Q: What does r2SCAN+U give for MnO(SO4) [C2/c]?
A: The volume is 11.1 Å³/atom.

Q: What does r²SCAN give for EuPdGe3 [I4mm]?
A: The average volume of europium atoms by Bader partitioning is 20.0 Å3, the average volume of palladium atoms by Bader partitioning is 20.9 Å3 and the average volume of germanium atoms by Bader partitioning is 19.9 Å3.

Q: What does r2SCAN+rVV10 shifted to the HSE06 gap give for ordered Cd0.5Zn0.5Se [R3m]?
A: The ordinary-ray index of refraction at a wavelength of 589 nm is 2.70 and the c-axis refractive index at 589 nm is 2.81.

Task: estimate the r²SCAN result for Ni5Zn2GeB2 [P4/mbm].
Answer: shortest Ni–B distance 2.01 Å, shortest Ni–Ge distance 2.43 Å and shortest Zn–B distance 2.45 Å

Q: What does r²SCAN give for ZrRh2 [Pnma]?
A: The absorption cross section per unit volume of a small sphere in water from 400 to 700 nm is 11 μm²/μm³ and the absorption cross section per unit volume of a small sphere in water from 700 to 1350 nm is 3.9 μm²/μm³.

Q: What does r²SCAN give for Sn-119 Moessbauer spectrometry of Pt5GaSn [P4/mmm]?
A: The isomeric shift of Sn referred to CaSnO3 or SnO2 is 1.35 mm/s, the Sn quadrupole splitting is 0.62 mm/s, the tin electric field gradient (V_zz) is -7.48 ×10²¹ V/m² and the asymmetry parameter η of the Sn EFG tensor is 0.00.

Task: estimate the r²SCAN result for Sr2CuAu4Sn3 [P-4m2].
Answer: reflectivity at 450 nm 59 %, reflectivity at 550 nm 62 %, reflectivity at 633 nm 57 % and reflectivity at 650 nm 57 %

Task: estimate the r²SCAN result for Sc3MgAg2 [P4/mmm].
Answer: Sc 3d orbital occupancy per atom 1.9, Sc 3d-band center vs. E_F (occupied states) -1.40 eV, Ag 4d orbital occupancy per atom 9.7 and Ag 4d-band center vs. E_F (occupied states) -5.33 eV